Computed values

WMoIn2As2(100) [C2/m, No. 12] (9.3 Å film) was studied in r2SCAN (remark: doubtful: it includes the strain energy of another functional's geometry), where its surface energy equals 0.19 J/m^2. Pt3In5Ga(100) [I-4m2, No. 119] (6.8 Å film) was studied in PET-OMat-S (machine-learned potential), where its surface energy equals 0.70 J/m^2. α-MoSi2(110) [I4/mmm, No. 139] (11.3 Å film) was studied in LDA (remark: doubtful: it includes the strain energy of another functional's geometry), where its surface energy equals 2.51 J/m^2. Within r2SCAN+D3(BJ)-ATM, 2H-GaCuO2(10-10) [P6_3/mmc, No. 194] (5.2 Å film) is found to have a surface energy of 0.99 J/m^2. The (100) surface of GeSiO4 [P-421m] (4.4 Å film) was studied in LDA (remark: doubtful: it includes the strain energy of another functional's geometry), where its surface energy equals 1.18 J/m^2. Within LDA, the (11-20) surface of BeSnAs2 [R3m] (6.0 Å film) (remark: doubtful: it includes the strain energy of another functional's geometry) is found to have a surface energy of 0.82 J/m^2. Within PBE, CoFe(110) [Pm-3m, No. 221] (9.9 Å film) (remark: doubtful: it includes the strain energy of another functional's geometry) is found to have a surface energy of 2.83 J/m^2. tetragonal MoB(110) (4.4 Å film) was studied in PET-MAD-S 1.6 (machine-learned potential), where its surface energy equals 2.79 J/m^2. Within MACE-MPA-0 (machine-learned potential), the (11-20) surface of MgSnN2 [R3m] (6.7 Å film) is found to have a surface energy of 1.36 J/m^2. Within RPBE, the (0001) surface of Zn2Ti3O8 [R-3m] (9.4 Å film) (remark: doubtful: it includes the strain energy of another functional's geometry) is found to have a surface energy of 0.22 J/m^2. Within PBE+D3(BJ), Ga3As2Sb(11-20) [P3m1, No. 156] (6.2 Å film) (remark: doubtful: it includes the strain energy of another functional's geometry) is found to have a surface energy of 0.74 J/m^2. Within r2SCAN, CsCl-type LiHg(110) [Pm-3m, No. 221] (9.2 Å film) is found to have a surface energy of 0.57 J/m^2.